Simulation summary

| formula | case | functional | remark | result |
|---|---|---|---|---|
| adsorbed AlI on Al/Ir-terminated IrAl(110) | - | rev-vdW-DF2 | - | shortest interfacial Al–Ir bond, adsorbate Al to surface Ir 2.45 Å; minimum Al-Al bond length between adsorbate and surface 2.89 Å; intramolecular Al–I bond length of the adsorbed species 2.48 Å |
| a-Si3N4 with an areal density of 4.3 per nm² for NH2 and 4.3 per nm² for NH | reaction N-H* + HfCp(OMe)3 → N-Hf(C5H5)(OMe)2* + MeOH (HfCp(OMe)3 = (cyclopentadienyl)trimethoxohafnium) at a full inhibitor layer of acetylacetone (enol) (bound by Hacac + NH2* → C5H7O2* + NH3; 3.4 per nm²), less one molecule per cell,, surface cell area 1.16 nm², p = 10 Pa | transition-state theory on ωB97M-V//r2SCAN+rVV10 | not checked against measurements; its edge-sharing tetrahedra may be unusually reactive; one patch of a glass that a learned potential made; the slab has a lower form; with estimated vibrations | Arrhenius activation energy of the reaction from the adsorbed state at 250 °C 1.64 eV; common logarithm of the forward reaction rate coefficient (per second, from the adsorbed state) at 250 °C -2.7; log10(k_rev/s⁻¹) at 250 °C 7.3; log10 γ (γ = reaction probability per collision) at 250 °C -18.0 |